Calculated properties

## In2SeS(100) surface [Pmn2_1, No. 31], 4.0 Å thick
HSE06@PBE results
theoretical bandgap energy: 1.89 eV